r2SCAN predicts that YMgAu [P-62m, hexagonal] has a formation energy from the elements of -0.74 eV per atom.
r2SCAN predicts that ReAsBr [F-43m, cubic] has a net magnetic moment μ of 0.00 Bohr magnetons per atom.
r2SCAN+U+rVV10 gives CsCrCl3 [Cc, monoclinic] a maximum altermagnetic splitting ΔE_max of 0.09 eV, an average AM spin splitting of 0.032 eV and an energy gain of the most stable altermagnetic configuration over the lowest non-altermagnetic one of 15.6 meV per magnetic atom.
r2SCAN gives Ac2SnO2S3 [Pnma, orthorhombic] a formation energy from the elements of -2.38 eV per atom.
r2SCAN+rVV10 predicts that Co2HfTaTe2 [R3m] has a net magnetic moment μ of 0.00 Bohr magnetons per atom.
PBE predicts that Ni3Te4 [Fd-3m, cubic] has a volume per atom of 22.1 Å^3/atom.
r2SCAN predicts that Nd2O2S [P-3m1] has a shear modulus of elasticity of 60 GPa and a Young modulus of 154 GPa.
r2SCAN predicts that CsLuZnTe3 [Cmcm] has a formation energy from the elements of -1.26 eV per atom.